Simulation summary

formula; system; functional; remark; participation of the named motion in the band [%]
amorphous SiO2 surface model (OH coverage = 4.1 nm⁻²); "band of the torsion of OH bonded to Si (mixed with the motion of the slab's own bonds; skeletal bend at Si bonded to four O; one mode per cell) at the reacting site before the step O-H* + (O)2Hf(NEtMe)2* → (O)3Hf(NEtMe)* + HNEtMe (earlier: Hf(NEtMe)4 binds at O-H and loses NEtMe as HNEtMe, then the grafted group loses NEtMe as HNEtMe to another O-H), cell covering 1.5 square nanometres"; r²SCAN+rVV10; "one small patch, and a learned potential made the glass; less sure, as it couples to atoms that were held"; 47